Calculated properties

Within rev-vdW-DF2, the reaction Ti(N(CH3)2)3(Cp)* + H* → Ti(N(CH3)2)2(Cp)* + HN(CH3)2* on Si-terminated C49-TiSi2(021) (axes a < c < b) (remark: this method missed its lab check; the saddle is only one stage's, and another may be higher; DFT didn't follow the whole path) is found to have an activation barrier from the separately adsorbed reactants of 1.27 eV. the reaction SiH4* + F* → SiH3* + HF* on Si-terminated IrSi(011) (axes b < a < c) was studied in r2SCAN+rVV10//rev-vdW-DF2 (remark: the same calculation in rev-vdW-DF2 missed its lab check), where its activation barrier from the separately adsorbed reactants equals 1.76 eV. Within RPBE//rev-vdW-DF2, *TiBr4 + *AlCl3 → *AlBrCl3 + *TiBr3 on Al-terminated Al3Ti(110) (remark: the program warned about an electronic state; close to its periodic image, so may depend on the cell's size) is found to have an activation barrier from the separately adsorbed reactants of 1.11 eV. Within RPBE//rev-vdW-DF2, Al(C2H5)2* + RhCl(CO)2* -> Al(C2H5)2Cl* + Rh(CO)2* on Al/Rh-terminated RhAl (110) is found to have an activation barrier from the separately adsorbed reactants of 0.02 eV. the reaction BH3* + Cl* → BH2* + HCl* on Mo(110) precovered with 5.3 Cl per nm² (1.12 nm² cell) was studied in rev-vdW-DF2 (remark: this method missed its lab check on clean surfaces' barriers; the layer rearranges into a higher form than its reference, and a lower one may exist), where its activation barrier from the separately adsorbed reactants equals 2.04 eV. Within optB88-vdW//rev-vdW-DF2, the reaction RhCp(CO)2* + O* → RhCp(CO)* + CO2* on Rh(111) precovered with 10.2 O per nm² (supercell area of 1.57 nm²) (remark: the same calculation in rev-vdW-DF2 missed its lab check on clean surfaces' barriers) is found to have an activation barrier from the separately adsorbed reactants of 1.16 eV. Within optB88-vdW//rev-vdW-DF2, the step in which adsorbed Ir(C2H5)Cl2 and adsorbed H react to give adsorbed IrCl2 and adsorbed C2H6 on Ir(111) (remark: the same calculation in rev-vdW-DF2 missed its lab check) is found to have an activation barrier from the separately adsorbed reactants of 0.69 eV. cyclo[CH(O)CH2CH2CHCHCH]* + O* → cyclo[CCH(O)CH2CH2CHCH]* + OH* on Ru(10-11) was studied in RPBE//rev-vdW-DF2, where its activation barrier from the separately adsorbed reactants equals 1.32 eV. Within optB88-vdW//rev-vdW-DF2, *TaCl5 + *AlI3 → *AlClI3 + *TaCl4 on Al-terminated Al3Ta(110) (remark: the same calculation in rev-vdW-DF2 missed its lab check; the path may rise further; a much lower path may exist; only an estimate, as no saddle converged; further bonds break past the saddle) is found to have an activation barrier from the separately adsorbed reactants of 1.30 eV. Within optB88-vdW//rev-vdW-DF2, the reaction MoOCl4* + SiH3* → MoOCl3* + SiH3Cl* on Si-terminated hexagonal MoSi2(10-11) (remark: the same calculation in rev-vdW-DF2 missed its lab check; close to its periodic image, so may depend on the cell's size; only an estimate, as no saddle converged; further bonds break past the saddle) is found to have an activation barrier from the separately adsorbed reactants of 1.77 eV. Within rev-vdW-DF2, the step in which adsorbed CHCHC(CHC)CHC and adsorbed O react to give adsorbed CCHC(CHC)CHC and adsorbed OH on Ni(111) (remark: this method missed its lab check) is found to have an activation barrier from the separately adsorbed reactants of 1.33 eV.